r2SCAN+rVV10 run on SnPt4S10 (space group P-1, no. 2), Rh_Pt (site 2 of 2), 1 in every 8 substituted finished: theoretical max. energy gap near EF = 0.831 eV, theoretical E_LUMO − E_HOMO = 0.000 eV